* Sb2S3 [R-3m, rhombohedral], (0001) plane strained biaxially by -2.4%: PBE+D3(BJ) a-axis length 3.785 Å, lattice constant c 27.83 Å, density ρ 4.900 g/cm^3, mean distance to the closest neighbouring atom 2.685 Å, shortest bond length from Sb to its first coordination sphere 2.644 Å, longest center-to-vertex distance in the Sb coordination polyhedron 2.850 Å; vs lab value: unstrained Sb2S3 (stibnite, Pnma): density = 4.56 g/cm³
* HfZr2TiO8 [C222, orthorhombic], under uniaxial strain of -0.8% in the [001] direction: DFT-PBEsol (remark: without LO-TO splitting) maximum zone-center phonon frequency (no LO-TO splitting) 811 cm⁻¹
* Hf2NbN3 [P-3m1, trigonal], lattice parameters set to Hf2ZrN3 values: DFT-PBE ρλ figure of merit for c-axis transport 10.36 10⁻¹⁶ Ω m²
* TaMoO4 [P21/c, monoclinic], +2.25% [001]/[010] shear strain: DFT-PBE mean distance to the closest neighbouring atom 2.028 Å, shortest bond length from Mo to its first coordination sphere 2.084 Å, longest center-to-vertex distance in the Mo coordination polyhedron 2.162 Å
* V2CoNiSi8 [R3m, rhombohedral]: DFT-PBE calculated energy gap 0.00 eV
* NiCuZn2 [Pmmm, orthorhombic], (010) plane strained biaxially by -2.4%: vdW-DF-cx (remark: without LO-TO splitting) maximum zone-center phonon frequency (no LO-TO splitting) 266 cm⁻¹
* HoCoGe [Pnma]: DFT-PBE E_form -0.67 eV per atom
* NbWSe4 [C2/m, monoclinic], (100) plane strained biaxially by +1%: GFN1-xTB (tight binding) near-Fermi-level density of states (DOS, window half-width ≈ 0.4 eV) 0.645 states/eV per atom
* Sr3Zr2SnO9 [P4/mmm, tetragonal]: DFT-PBE calculated Eg (direct) 3.054 eV
* WMo3N4 [P3m1, trigonal]: PET-OMat-S (machine-learned potential) cell volume per atom 10.1 Å³ per atom
* Fe3CoNi [Fmm2], -1.2% biaxial strain in the (100) plane: MEAM (force field) cell volume per atom 11.5 Å³ per atom
* Ru3Co2Al5 [C2/m, monoclinic]: PET-OMat-S (machine-learned potential) minimum optical phonon frequency ω_min at the Γ point (imaginary modes negative) 140.1 cm⁻¹
* NbW2 [P-3m1, trigonal]: DFT-PBE cell volume per atom 16.6 Å³ per atom
* Y3TaO7 [Cmcm, orthorhombic], lattice parameters set to Sc3TaO7 values: r2SCAN+rVV10 calculated Eg (direct) 3.732 eV
* LaB6 [Pm-3m], +3% biaxial strain in the (001) plane, other dimensions held: DFT-PBEsol mean distance to the closest neighbouring atom 1.889 Å, shortest bond length from B to its first coordination sphere 1.653 Å, longest center-to-vertex distance in the B coordination polyhedron 1.801 Å
* FeCoPdCu [Pmmm, orthorhombic], biaxially strained by +3% in the (001) plane, cell otherwise fixed: DFT-PBE near-Fermi-level density of states (DOS, window half-width ≈ 0.2 eV) 0.863 states/eV per atom, average Fermi velocity 2.833 10⁵ m/s, spin polarisation near the Fermi level -63.17 %, largest local spin magnetic moment μ_spin 3.009 μB
* InSbSe2Te [R3m], +2% biaxial strain in the (0001) plane: PBE+D3(BJ) (remark: without LO-TO splitting) maximum zone-center phonon frequency (no LO-TO splitting) 176 cm⁻¹
* In2Ga2SSe3 [P3m1]: PBE+D3(BJ) compression modulus 30 GPa
* ErSb [Fm-3m, cubic], lattice parameters set to ErAs values: WC (remark: doubtful: the run may have ended in a false, metastable or unconverged electronic or spin state) near-Fermi-level density of states (DOS, window half-width ≈ 0.2 eV) 8.370 states/eV per atom, average Fermi velocity 0.393 10⁵ m/s, spin polarisation near the Fermi level -95.23 %
* C15 YAl2: DFT (r2SCAN) compression modulus 85 GPa; vs lab value: bulk modulus = 80 GPa
* As2Te3, two-dimensional (2D) nanosheet, -0.8% in-plane biaxial strain: DFT-PBEsol E_vac − E_CBM 4.03 eV
* SnZrO3 [R3m, rhombohedral], (0001) plane strained biaxially by +1%: PBE+D3(BJ)-ATM cell volume per atom 14.9 Å³ per atom
* Al2AsSb [Ima2, orthorhombic]: DFT-PBEsol cell volume per atom 26.0 Å³ per atom
* Mg3Ag2P2S [P4/mmm, tetragonal]: optB86b-vdW near-Fermi-level density of states (DOS, window half-width ≈ 0.2 eV) 0.365 states/eV per atom